Computed values

Pt substituting for one Si atom at a depth of 0.6 Å in Co/Si-terminated CoSi(100) by RPBE on rescaled rev-vdW-DF2 geometries (remark: the same calculation in rev-vdW-DF2 missed its lab check on pure metals; the clean slab may be magnetic) => substitution energy of Pt for Si relative to bulk Pt and bulk Si 1.39 eV
B in place of one Ru atom 4.2 Å below the Ru/Si-terminated CsCl-type RuSi(110) surface, B relaxes off the site by RPBE on rescaled rev-vdW-DF2 geometries (remark: the same calculation in rev-vdW-DF2 missed its lab check on pure metals) => B-on-Ru defect formation energy E$_{f}$ (chemical potentials: gas-phase BH$_{3}$ − 3/2 H$_{2}$ for B, elemental solid for Ru) 2.91 eV
In in place of one W atom 4.6 Å below the W(100) surface by rev-vdW-DF2 (remark: this method missed its lab check on pure metals) => In-on-W defect formation energy E$_{f}$ (chemical potentials: gas-phase InH$_{3}$ − 3/2 H$_{2}$ for In, elemental solid for W) 0.16 eV
substitutional Pt at a site 2.3 Å below the Pd(111) surface by BEEF-vdW on rescaled rev-vdW-DF2 geometries (remark: the same calculation in rev-vdW-DF2 missed its lab check on pure metals) => substitution energy of Pt for Pd relative to bulk Pt and bulk Pd -0.04 eV, E$_{segr}$ from a like site at 4.5 Å depth to this site (negative if exothermic) 0.03 eV
one Al atom replacing one Si atom 4.4 Å under the Si-terminated (112) face of WSi$_{2}$ in its tetragonal form by r2SCAN+rVV10 on rescaled rev-vdW-DF2 geometries (remark: the same calculation in rev-vdW-DF2 missed its lab check on pure metals) => substitution energy of Al for Si relative to bulk Al and bulk Si 0.11 eV
substitutional N at a site 4.6 Å below the Ru(10-10) surface, N moves off-site on relaxation by rev-vdW-DF2 (remark: this method missed its lab check on pure metals) => N-on-Ru defect formation energy E$_{f}$ (chemical potentials: gas-phase NH$_{3}$ − 3/2 H$_{2}$ for N, elemental solid for Ru) 4.04 eV
Ga substituting for one Sc atom at a depth of 2.6 Å in Al/Sc-terminated Al$_{3}$Sc(111) by r2SCAN+rVV10 on rescaled rev-vdW-DF2 geometries (remark: the same calculation in rev-vdW-DF2 missed its lab check on pure metals) => Ga-on-Sc defect formation energy E$_{f}$ (chemical potentials: gas-phase GaH$_{3}$ − 3/2 H$_{2}$ for Ga, elemental solid for Sc) 0.99 eV, E$_{segr}$ from a like site at 4.9 Å depth to this site (negative if exothermic) -0.52 eV
Al in place of one Si atom in the top plane of the Ni/Si-terminated NiSi(010) surface, axes b < a < c by rev-vdW-DF2 (remark: this method missed its lab check on pure metals) => substitution energy of Al for Si relative to bulk Al and bulk Si -0.24 eV, E$_{segr}$ from a like site at 5.0 Å depth to this site (negative if exothermic) -0.19 eV
W in place of one N atom 0.8 Å below the N-terminated ε-TaN(10-11) surface, W moves off-site on relaxation by r2SCAN+rVV10 on rescaled rev-vdW-DF2 geometries (remark: the same calculation in rev-vdW-DF2 missed its lab check on pure metals) => substitution energy (W taken from solid W, N returned to gaseous NH3 minus 3/2 H2) 3.73 eV
substitutional Pt at a site 4.5 Å below the Ti(0001) surface by r2SCAN+rVV10 on rescaled rev-vdW-DF2 geometries (remark: the same calculation in rev-vdW-DF2 missed its lab check on pure metals; magnetic, but relaxed without spin) => substitution energy of Pt for Ti relative to bulk Pt and bulk Ti -1.91 eV
C_Al in Al$_{3}$Ti(110) (Al termination, depth 1.1 Å), C moves off-site on relaxation by RPBE on rescaled rev-vdW-DF2 geometries (remark: the same calculation in rev-vdW-DF2 missed its lab check on pure metals) => substitution energy of C for Al (C referenced to gas-phase CH$_{4}$ minus 2 H$_{2}$, Al to solid Al) 3.70 eV, E$_{segr}$ from a like site at 4.0 Å depth to this site (negative if exothermic) 0.19 eV
one Cl atom filling a single Ni vacancy 3.8 Å beneath the Si-terminated (111) facet of NiSi$_{2}$, Cl moves off-site on relaxation by RPBE on rescaled rev-vdW-DF2 geometries (remark: the same calculation in rev-vdW-DF2 missed its lab check on pure metals) => formation energy of substitutional Cl on the Ni site, with μ_Cl from gas-phase HCl − ½ H$_{2}$ and μ_Ni from ferromagnetic bulk Ni 5.69 eV
one Br atom replacing one Si atom 0.5 Å under the Si-terminated (112) face of MoSi$_{2}$ in its tetragonal form, Br moves off-site on relaxation by RPBE on rescaled rev-vdW-DF2 geometries (remark: the same calculation in rev-vdW-DF2 missed its lab check on pure metals) => substitution energy ΔE$_{sub}$ (Br source: HBr gas minus 0.5 H$_{2}$, Si sink: solid Si) -0.06 eV, E$_{segr}$ from a like site at 4.4 Å depth to this site (negative if exothermic) -4.37 eV
O in place of one Si atom 1.9 Å below the Co/Si-terminated CoSi2(110) surface, O relaxes off the site by RPBE on rescaled rev-vdW-DF2 geometries (remark: the same calculation in rev-vdW-DF2 missed its lab check on pure metals; metastable, as the impurity lies lower away from the site) => E$_{f}$(O_Si) referenced to H$_{2}$O(g) − H$_{2}$(g) and solid Si 2.56 eV, E$_{segr}$ from a like site at 3.8 Å depth to this site (negative if exothermic) -0.51 eV
substitutional Sb at a top-layer Al site of the Al-terminated RuAl(100) surface by BEEF-vdW on rescaled rev-vdW-DF2 geometries (remark: the same calculation in rev-vdW-DF2 missed its lab check on pure metals) => Sb-on-Al defect formation energy E$_{f}$ (chemical potentials: gas-phase SbH$_{3}$ − 3/2 H$_{2}$ for Sb, elemental solid for Al) -1.34 eV, E$_{segr}$ from a like site at 5.8 Å depth to this site (negative if exothermic) -1.06 eV
substitutional In at a site 4.6 Å below the Ta(110) surface by rev-vdW-DF2 (remark: this method missed its lab check on pure metals) => In-on-Ta defect formation energy E$_{f}$ (chemical potentials: gas-phase InH$_{3}$ − 3/2 H$_{2}$ for In, elemental solid for Ta) -1.86 eV
Cl in place of one Si atom 4.2 Å below the Si-terminated TaSi2(10-12) surface by rev-vdW-DF2 (remark: this method missed its lab check on pure metals) => substitution energy ΔE$_{sub}$ (Cl source: HCl gas minus 0.5 H$_{2}$, Si sink: solid Si) 3.12 eV
CoAl(110) slab with one Mg atom substituted at the Al site 2.1 Å below its Al/Co-terminated surface by BEEF-vdW on rescaled rev-vdW-DF2 geometries (remark: the same calculation in rev-vdW-DF2 missed its lab check on pure metals) => substitution energy of Mg for Al relative to bulk Mg and bulk Al 1.60 eV, E$_{segr}$ from a like site at 4.1 Å depth to this site (negative if exothermic) 0.13 eV
P_Co defect at a site 1.9 Å under the (0001) surface of ferromagnetically ordered Co by BEEF-vdW on rescaled rev-vdW-DF2 geometries (remark: the same calculation in rev-vdW-DF2 missed its lab check on pure metals) => E$_{sub}$ (P from PH$_{3}$(g) − 3/2 H$_{2}$(g), Co to FM bulk Co) -0.43 eV, E$_{segr}$ from a like site at 4.0 Å depth to this site (negative if exothermic) 0.19 eV
substitutional W at a site 2.1 Å below the Cu(111) surface by r2SCAN+rVV10 on rescaled rev-vdW-DF2 geometries (remark: the same calculation in rev-vdW-DF2 missed its lab check on pure metals) => substitution energy of W for Cu relative to bulk W and bulk Cu 2.46 eV, E$_{segr}$ from a like site at 4.1 Å depth to this site (negative if exothermic) 0.09 eV
Si occupying a single Pt vacancy 1.0 Å below the PtSi(011) surface with Si termination, axis convention b < a < c, Si relaxes away from the substitutional site by rev-vdW-DF2 (remark: this method missed its lab check on pure metals) => substitution energy of Si for Pt relative to bulk Si and bulk Pt 2.04 eV, E$_{segr}$ from a like site at 4.0 Å depth to this site (negative if exothermic) -0.71 eV
TiSi(210) slab with one F atom substituted at the Si site 0.7 Å below its Si/Ti-terminated surface, axes b < c < a, F relaxes off the site by rev-vdW-DF2 (remark: this method missed its lab check on pure metals) => substitution energy ΔE$_{sub}$ (F source: HF gas minus 0.5 H$_{2}$, Si sink: solid Si) 0.42 eV, E$_{segr}$ from a like site at 5.0 Å depth to this site (negative if exothermic) -0.99 eV
C in place of one Nb atom in the top plane of the Nb(110) surface, C relaxes off the site by rev-vdW-DF2 (remark: this method missed its lab check on pure metals) => substitution energy of C for Nb (C referenced to gas-phase CH$_{4}$ minus 2 H$_{2}$, Nb to solid Nb) 1.45 eV, E$_{segr}$ from a like site at 4.6 Å depth to this site (negative if exothermic) -1.50 eV
Cu-for-Ta substitution in amorphous TaN, avg. over sites by PBEsol on r2SCAN geometries (remark: not checked against measurements; a learned potential made the glass) => E$_{sub}$ with μ_Cu and μ_Ta set to the bulk elements 2.48 eV
one Ni atom filling a single Ir vacancy 3.5 Å beneath the Si-terminated (011) facet of IrSi, b < a < c setting by r2SCAN+rVV10 on rescaled rev-vdW-DF2 geometries (remark: the same calculation in rev-vdW-DF2 missed its lab check on pure metals) => substitutional formation energy referenced to ferromagnetic solid Ni and to solid Ir 0.12 eV
As_Ni defect at a site 2.0 Å under the (111) surface of ferromagnetically ordered Ni by rev-vdW-DF2 (remark: this method missed its lab check on pure metals) => E$_{sub}$ (As from AsH$_{3}$(g) − 3/2 H$_{2}$(g), Ni to FM bulk Ni) -1.24 eV, E$_{segr}$ from a like site at 4.0 Å depth to this site (negative if exothermic) 0.03 eV
Ru-for-W substitution in amorphous Ni$_{55}$W$_{45}$, avg. over sites by RPBE on r2SCAN geometries (remark: not checked against measurements; a learned potential made the glass; only 1 site gave a value) => E$_{sub}$ with μ_Ru and μ_W set to the bulk elements 0.08 eV
one N atom filling a single Si vacancy 0.4 Å beneath the Sc-terminated (010) facet of ScSi, axes c < a < b, N relaxes off the site by rev-vdW-DF2 (remark: this method missed its lab check on pure metals; run without spin, though it may be magnetic; a host atom moved far off its site) => N-on-Si defect formation energy E$_{f}$ (chemical potentials: gas-phase NH$_{3}$ − 3/2 H$_{2}$ for N, elemental solid for Si) 1.02 eV, E$_{segr}$ from a like site at 5.4 Å depth to this site (negative if exothermic) -0.54 eV
In in place of one Rh atom 3.3 Å below the Si-terminated MnP-type RhSi(011) surface, axes b < a < c by BEEF-vdW on rescaled rev-vdW-DF2 geometries (remark: the same calculation in rev-vdW-DF2 missed its lab check on pure metals; a whole plane shifted sideways, so it may depend on the slab's size) => In-on-Rh defect formation energy E$_{f}$ (chemical potentials: gas-phase InH$_{3}$ − 3/2 H$_{2}$ for In, elemental solid for Rh) 0.80 eV
Hf_Cu in CuAl$_{2}$(001) (θ phase, Al-terminated, site depth 3.5 Å) by rev-vdW-DF2 (remark: this method missed its lab check on pure metals; a host atom moved far off its site; metastable, as a structure with a displaced host atom lies lower) => substitution energy of Hf for Cu relative to bulk Hf and bulk Cu 1.64 eV
Al_Ti in TiSi$_{2}$(131) (C54 phase, Si/Ti termination, site depth 0.6 Å), unit cell with a < b < c by BEEF-vdW on rescaled rev-vdW-DF2 geometries (remark: the same calculation in rev-vdW-DF2 missed its lab check on pure metals) => substitution energy of Al for Ti relative to bulk Al and bulk Ti 2.01 eV, E$_{segr}$ from a like site at 4.6 Å depth to this site (negative if exothermic) -0.65 eV
C_Si in ZrSi$_{2}$(021) (Si termination, depth 5.3 Å), axes c < a < b by BEEF-vdW on rescaled rev-vdW-DF2 geometries (remark: the same calculation in rev-vdW-DF2 missed its lab check on pure metals) => substitution energy of C for Si (C referenced to gas-phase CH$_{4}$ minus 2 H$_{2}$, Si to solid Si) 4.37 eV